At the r2SCAN+rVV10 level, the ligand transfer F* + Ga(CH3)3 → CH3* + GaF(CH3)2, which hands CH3 to a top Hf atom (originally bonded to 5 F and 3 O) on F-terminated m-HfO2(-111) (18.3 F nm⁻²) (1.31 nm² cell) (remark: the starting site has a lower form; the surface is metastable, as it has a lower form) shows a d(C–Hf) of the new bond in the product of 2.19 Å.